[r²SCAN with HSE06 band edges] TaVO5 in P21/c, interstitial O: ZPL energy for electron capture by the +1 charge state = 2.04 eV, E_rel (e⁻ capture at q = +1) = 1.36 eV, mean phonon energy of the q → q − 1 electron-capture transition with q = +1 = 64 meV, classical barrier for nonradiative electron capture in the +1 charge state = 0.08 eV
[r2SCAN] Mn6Ge2B in P-62m, (11-20) surface, ending in 2 Mn over Ge2B: WF = 4.09 eV
[HSE06] BeB₂C₂ in Pmmn, No. 59, (011) facet, top layer 2 C, then Be, from the bulk band edges: valence band maximum below the vacuum level = 5.88 eV
[HSE06] CsLiCdP2O7 in Pmc21, (110) surface, ending in 2 Cs over O, from the bulk band edges: conduction band minimum below the vacuum level = 1.37 eV